Simulation summary

RPBE ΔSCF on r²SCAN+rVV10 geometries run on (2×2) phase of fcc-site O on Ir(111) at 1/4 ML coverage, surface Ir atom (bonded to O and 9 Ir, and to I of the adsorbate; 1.1 Å below the adsorbate-free surface's top heavy atom; one of 3 alike) beside intact adsorbed HfI4, 0.98 nm⁻² coverage (remark: its lab check passed, but had no case like this; partly dissociated, with a bond stretched by over 18%; at best metastable, as a reacted form is lower; a bond of the surface opens) finished: Ir 4f7/2 BE (vs. E_F, one-point calibration to experiment) = 60.69 eV, Ir 4f7/2 CLS relative to the substrate component = -0.12 eV